formula & symmetry & system & method & remark & result \\
\hline
GeSi4C4Sn & P3m1 & neutral Si vacancy (site 3 of 4), 30-atom cell & GGA-PBEsol & - & density of states within about 0.4 eV of the Fermi energy 0.189 states/eV per atom \\
SrAl2Si2 & P-3m1 & neutral Sr self-interstitial (Sr_i), 30-atom cell & LAK & - & density of states within about 0.4 eV of the Fermi energy 0.160 states/eV per atom \\
Zr2As3P & Pm & Hf substituting for Zr (site 4 of 4), 12.5% Hf & r2SCAN meta-GGA & - & density of states within about 0.4 eV of the Fermi energy 0.149 states/eV per atom \\
TiSnS3Te & P3m1 & under -0.5% of biaxial strain in the (0001) plane (on the ordered crystal's own axes) & rev-vdW-DF2 & - & density of states within about 0.4 eV of the Fermi energy 0.222 states/eV per atom \\
HfZr2NbTi4Si8 & Pmm2 & - & AM05 & - & density of states within about 0.4 eV of the Fermi energy 0.579 states/eV per atom \\
WMoPt3Al7 & P312 & Ga-on-Pt substitution (Ga_Pt) (site 2 of 3), 16.7% Ga & DFT-LDA & - & density of states within about 0.4 eV of the Fermi energy 0.487 states/eV per atom \\
HfNi3 & R-3m & - & r2SCAN meta-GGA & - & density of states within about 0.4 eV of the Fermi energy 0.256 states/eV per atom \\
Ir3SnO8 & P2/m & neutral Sn on the Ir site (Sn_Ir) (site 2 of 2), 24-atom cell & GGA-PBEsol & - & density of states within about 0.4 eV of the Fermi energy 0.432 states/eV per atom \\
LaIrSi3 & I4mm & neutral Ir on the Si site (Ir_Si) (5-fold site), 25-atom cell & r2SCAN meta-GGA & - & density of states within about 0.4 eV of the Fermi energy 0.325 states/eV per atom \\
K2BiPb3 & R-3m & - & vdW-DF-cx & doubtful: the k-mesh, or the interpolation on it, may be too coarse & density of states within about 0.4 eV of the Fermi energy 0.431 states/eV per atom; E_mix (ref. KBi2 and KPb2, both Fd-3m) -5.220 meV per atom \\
Li2MgTl & Fm-3m & Zn-on-Tl substitution (Zn_Tl), 12.5% Zn & GGA-PBEsol & doubtful & density of states within about 0.4 eV of the Fermi energy 0.302 states/eV per atom \\
MgRuSn4 & I4/mcm & Zn-on-Mg substitution (Zn_Mg), 1 in 4 & BLYP & doubtful & density of states within about 0.4 eV of the Fermi energy 0.248 states/eV per atom \\
Sn2Si3C4Ge & Cm & N-on-C substitution (N_C) (site 3 of 4), 1 in 12 & r2SCAN meta-GGA & - & density of states within about 0.4 eV of the Fermi energy 0.135 states/eV per atom \\
Ga3AsSb2 & P3m1 & Ge-on-Sb substitution (Ge_Sb) (site 1 of 2), under +3% of biaxial strain in the (0001) plane ({111} on the underlying cubic axes), 1 in 8 & DFT-LDA & - & density of states within about 0.4 eV of the Fermi energy 0.155 states/eV per atom \\
TiNbN2 & I4_1/amd & neutral Nb on the Ti site (Nb_Ti), 32-atom cell & r2SCAN meta-GGA & - & density of states within about 0.4 eV of the Fermi energy 0.455 states/eV per atom \\
Ba2Ag2CS & P-6m2 & - & PBE+D3 & - & density of states within about 0.4 eV of the Fermi energy 0.198 states/eV per atom \\
Si4CGe3 & Amm2 & Sb-on-Ge substitution (Sb_Ge) (site 2 of 2), 1 in 12 & GGA-PBEsol & - & density of states within about 0.4 eV of the Fermi energy 0.155 states/eV per atom \\
NbWSSe3 & Pmm2 & Sb substituting for Nb (next to 4 S and 2 Se), 1 in 4 & GFN1-xTB (tight binding) & doubtful: it relaxed to a cell whose proportions differ from the given one's by over 8% & density of states within about 0.4 eV of the Fermi energy 0.493 states/eV per atom \\
TiNb2MoN4 & P-3m1 & - & r2SCAN meta-GGA & - & density of states within about 0.4 eV of the Fermi energy 0.362 states/eV per atom \\
PtPd2NiSi4 & P4mm & under -2.4% of biaxial strain in the (001) plane & GGA-PBEsol & - & density of states within about 0.4 eV of the Fermi energy 0.254 states/eV per atom \\
TaWO4 & Cmmm & Br-on-O substitution (Br_O) (next to 2 Ta and 1 W), 6.25% Br & WC & - & density of states within about 0.4 eV of the Fermi energy 0.469 states/eV per atom \\
HfPdAl & F-43m & Ag-on-Pd substitution (Ag_Pd), 12.5% Ag & GGA-PBEsol & doubtful & density of states within about 0.4 eV of the Fermi energy 1.035 states/eV per atom \\
Ti4C3N & R-3m & neutral C vacancy (site 2 of 2), 32-atom cell & BLYP & - & density of states within about 0.4 eV of the Fermi energy 0.283 states/eV per atom \\
NbWS4 & - & neutral S vacancy (V_S) (next to 2 Nb and 1 W) in a sheet, 36-atom cell & r2SCAN meta-GGA & - & density of states within about 0.4 eV of the Fermi energy 0.421 states/eV per atom \\